First-principles data

Formula	System	Theory	Remark	Result
hydrogen in-diffusion at the stepped Mo(321) surface	the most weakly bound atom of an adsorbed layer of 14.4 H atoms/nm² (8 per cell), with the others left on the surface, from its most stable site on the surface to that up to 2.15 Å deep, no tunneling	rev-vdW-DF2 + harmonic transition-state theory	not checked against measurements	log₁₀ k (T = 200 °C, k in s⁻¹) 3.1; log₁₀ k (T = 300 °C, k in s⁻¹) 4.9; log₁₀ k (T = 400 °C, k in s⁻¹) 6.1
F2 adsorbed on α-cristobalite SiO2(101) with a mixed termination of 2.4 trimethylsiloxy and 2.4 OH nm⁻²	coverage 0.61 per nm², reacted: split into F (on Si) and CH3F (with CH3 from the surface, unbound), 1 F-F bond opened	r2SCAN+rVV10	not checked against measurements; one of several forms of this termination; other products may be lower	adsorption energy with surface reaction, referenced to the gas-phase molecule (exothermic negative) -6.67 eV
Ga–P bond cleavage in Ga(OH)2(H2O)-PH2 (a cluster model of GaP) by HF in aqueous solution	1 M etchant, 6 more waters treated explicitly, bond from the metal to the incoming group forms first	r2SCAN-D4/SMD//B3LYP-D4	this method missed its lab check; includes the metal's uptake of water; the metal may hold too few waters	Gibbs free energy of association of the separated reactants into the reactant complex at 25 °C -29.6 kJ/mol; ΔG‡(TS1) vs. separated reactants (Ga–F formation, 25 °C) -1.6 kJ/mol; G_rel of the 1st intermediate (intact bond, new metal-bound group other than H2O, T = 25 °C, referenced to separated reactants) -37.6 kJ/mol; free energy at 25 °C of the second activated complex (2 hydrogen transfers) relative to the sum of the individual reactant free energies 20.2 kJ/mol; Gibbs free energy of the second intermediate (bond intact, new non-water ligand on the metal) relative to the separated reactants at 25 °C -24.0 kJ/mol; G_rel of the product complex (25 °C, reference: infinitely separated reactants) -36.4 kJ/mol
layered hexagonal AlN co-doped with 4.17 cat% Zn and 4.17 cat% Si, held flat	zero stress, one Al44Zn2Si2N48 special quasirandom structure (SQS)	HSE06 on r2SCAN+rVV10 geometries	this method missed its lab check	calculated energy band gap (counting any defect levels) 4.55 eV